Simulation summary

La4PdGa6Al6 in Im-3m, No. 229 was studied in a learned potential, quasi-harmonic to first order, on a structure that the potential relaxed and DFT didn't, where its mean linear thermal expansion at 300 K by a learned potential equals 13.5 10⁻⁶/K, its mean linear thermal expansion from 300 to 1000 K by a learned potential equals 14.0 10⁻⁶/K, its mean Grüneisen parameter at 300 K by a learned potential equals 1.65, its thermal pressure coefficient at 300 K by a learned potential equals 3.14 MPa/K, its thermal expansion along a at 300 K by a learned potential equals 13.5 10⁻⁶/K and its thermal expansion along b at 300 K by a learned potential equals 13.5 10⁻⁶/K. Within a learned potential, quasi-harmonic to first order, on a structure that the potential relaxed and DFT didn't, MgAl38SiSb40 in P-42m, No. 111 is found to have a mean linear thermal expansion at 300 K by a learned potential of 4.2 10⁻⁶/K, a mean linear thermal expansion from 300 to 1000 K by a learned potential of 4.9 10⁻⁶/K, a mean Grüneisen parameter at 300 K by a learned potential of 0.55, a thermal pressure coefficient at 300 K by a learned potential of 0.72 MPa/K, a thermal expansion along a at 300 K by a learned potential of 4.6 10⁻⁶/K and a thermal expansion along b at 300 K by a learned potential of 4.6 10⁻⁶/K. Within a learned potential, quasi-harmonic to first order, on a structure that the potential relaxed and DFT didn't, V3Co2BeN in Fd-3m, No. 227 is found to have a mean linear thermal expansion at 300 K by a learned potential of 8.6 10⁻⁶/K, a mean linear thermal expansion from 300 to 1000 K by a learned potential of 9.8 10⁻⁶/K, a mean Grüneisen parameter at 300 K by a learned potential of 1.73, a thermal pressure coefficient at 300 K by a learned potential of 5.66 MPa/K, a thermal expansion along a at 300 K by a learned potential of 8.6 10⁻⁶/K and a thermal expansion along b at 300 K by a learned potential of 8.6 10⁻⁶/K. Sc2GaS4 in C2/m, No. 12 was studied in a learned potential, quasi-harmonic to first order, on a structure that the potential relaxed and DFT didn't, where its mean linear thermal expansion at 300 K by a learned potential equals 8.8 10⁻⁶/K, its mean linear thermal expansion from 300 to 1000 K by a learned potential equals 9.6 10⁻⁶/K, its mean Grüneisen parameter at 300 K by a learned potential equals 0.64 and its thermal pressure coefficient at 300 K by a learned potential equals 1.08 MPa/K. Within a learned potential, quasi-harmonic to first order, on a structure that the potential relaxed and DFT didn't, YGeSbO6 in P312, No. 149 is found to have a mean linear thermal expansion at 300 K by a learned potential of 4.1 10⁻⁶/K, a mean linear thermal expansion from 300 to 1000 K by a learned potential of 5.3 10⁻⁶/K, a mean Grüneisen parameter at 300 K by a learned potential of 0.82, a thermal pressure coefficient at 300 K by a learned potential of 2.03 MPa/K, a thermal expansion along a at 300 K by a learned potential of 3.7 10⁻⁶/K and a thermal expansion along b at 300 K by a learned potential of 3.7 10⁻⁶/K. CoPdAl2 in Fm-3m, No. 225 was studied in a learned potential, quasi-harmonic to first order, on a structure that the potential relaxed and DFT didn't, where its mean linear thermal expansion at 300 K by a learned potential equals 11.6 10⁻⁶/K, its mean linear thermal expansion from 300 to 1000 K by a learned potential equals 12.4 10⁻⁶/K, its mean Grüneisen parameter at 300 K by a learned potential equals 1.95, its thermal pressure coefficient at 300 K by a learned potential equals 5.63 MPa/K, its thermal expansion along a at 300 K by a learned potential equals 11.6 10⁻⁶/K and its thermal expansion along b at 300 K by a learned potential equals 11.6 10⁻⁶/K. Within a learned potential, quasi-harmonic to first order, on a structure that the potential relaxed and DFT didn't, TaBO4 in I41/amd is found to have a mean linear thermal expansion at 300 K by a learned potential of 2.7 10⁻⁶/K, a mean linear thermal expansion from 300 to 1000 K by a learned potential of 4.1 10⁻⁶/K, a mean Grüneisen parameter at 300 K by a learned potential of 0.85, a thermal pressure coefficient at 300 K by a learned potential of 2.36 MPa/K, a thermal expansion along a at 300 K by a learned potential of 2.7 10⁻⁶/K and a thermal expansion along b at 300 K by a learned potential of 2.7 10⁻⁶/K. Within a learned potential, quasi-harmonic to first order, on a structure that the potential relaxed and DFT didn't, magnesium thioaluminate in Cmcm, No. 63 is found to have a mean linear thermal expansion at 300 K by a learned potential of 7.3 10⁻⁶/K, a mean linear thermal expansion from 300 to 1000 K by a learned potential of 8.2 10⁻⁶/K, a mean Grüneisen parameter at 300 K by a learned potential of 0.44, a thermal pressure coefficient at 300 K by a learned potential of 0.68 MPa/K, a thermal expansion along a at 300 K by a learned potential of 4.5 10⁻⁶/K and a thermal expansion along b at 300 K by a learned potential of 13.8 10⁻⁶/K. Cs2CaHgF6 in Fm-3m was studied in a learned potential, quasi-harmonic to first order, on a structure that the potential relaxed and DFT didn't, where its mean linear thermal expansion at 300 K by a learned potential equals 13.2 10⁻⁶/K, its mean linear thermal expansion from 300 to 1000 K by a learned potential equals 14.3 10⁻⁶/K, its mean Grüneisen parameter at 300 K by a learned potential equals 1.14, its thermal pressure coefficient at 300 K by a learned potential equals 2.36 MPa/K, its thermal expansion along a at 300 K by a learned potential equals 13.2 10⁻⁶/K and its thermal expansion along b at 300 K by a learned potential equals 13.2 10⁻⁶/K. Within a learned potential, quasi-harmonic to first order, on a structure that the potential relaxed and DFT didn't, La3Co8 in Im-3m, No. 229 is found to have a mean linear thermal expansion at 300 K by a learned potential of 13.7 10⁻⁶/K, a mean linear thermal expansion from 300 to 1000 K by a learned potential of 14.1 10⁻⁶/K, a mean Grüneisen parameter at 300 K by a learned potential of 1.46, a thermal pressure coefficient at 300 K by a learned potential of 3.56 MPa/K, a thermal expansion along a at 300 K by a learned potential of 13.7 10⁻⁶/K and a thermal expansion along b at 300 K by a learned potential of 13.7 10⁻⁶/K. Experiment gives TiNi (phase not stated) a linear thermal expansion coefficient of 6.6 10⁻⁶/K (martensite phase). TiNi in Fd-3m was studied in a learned potential, quasi-harmonic to first order, on a structure that the potential relaxed and DFT didn't, where its mean linear thermal expansion at 300 K by a learned potential equals 9.7 10⁻⁶/K, its mean linear thermal expansion from 300 to 1000 K by a learned potential equals 10.3 10⁻⁶/K, its mean Grüneisen parameter at 300 K by a learned potential equals 1.61, its thermal pressure coefficient at 300 K by a learned potential equals 4.48 MPa/K, its thermal expansion along a at 300 K by a learned potential equals 9.7 10⁻⁶/K and its thermal expansion along b at 300 K by a learned potential equals 9.7 10⁻⁶/K. Within a learned potential, quasi-harmonic to first order, on a structure that the potential relaxed and DFT didn't, Sr4Re6O19 in I23, No. 197 is found to have a mean linear thermal expansion at 300 K by a learned potential of 4.8 10⁻⁶/K, a mean linear thermal expansion from 300 to 1000 K by a learned potential of 5.9 10⁻⁶/K, a mean Grüneisen parameter at 300 K by a learned potential of 0.77, a thermal pressure coefficient at 300 K by a learned potential of 1.83 MPa/K, a thermal expansion along a at 300 K by a learned potential of 4.8 10⁻⁶/K and a thermal expansion along b at 300 K by a learned potential of 4.8 10⁻⁶/K.